{"formula": "HfTaZr2Ge2", "sg": "P4mm", "xc": "PET-OMAD-S (machine-learned potential)", "elastic constant C11 [GPa]": 141.5, "elastic constant C12 [GPa]": 163.3, "elastic constant C13 [GPa]": 85.62, "elastic constant C33 [GPa]": 274.6, "elastic constant C44 [GPa]": 41.58}
{"formula": "WPt3 intermetallic", "sg": "Pm-3n", "xc": "r2SCAN meta-GGA", "remark": "doubtful: the cell is unstable against strain in DFT", "elastic constant C11 [GPa]": 555.8, "elastic constant C12 [GPa]": 160.1, "elastic constant C44 [GPa]": -11.42}
{"formula": "CaAuCd3 intermetallic", "sg": "I4mm", "xc": "MACE-MPA-0 (machine-learned potential)", "elastic constant C11 [GPa]": 38.24, "elastic constant C12 [GPa]": 42.77, "elastic constant C13 [GPa]": 31.00, "elastic constant C33 [GPa]": 68.36, "elastic constant C44 [GPa]": 17.94}
{"formula": "lead zinc sulfide (Pb2ZnS3)", "sg": "I4/mmm", "xc": "MACE-MPA-0 (machine-learned potential)", "elastic constant C11 [GPa]": 55.45, "elastic constant C12 [GPa]": 27.12, "elastic constant C13 [GPa]": 3.11, "elastic constant C33 [GPa]": 25.40, "elastic constant C44 [GPa]": -3.67}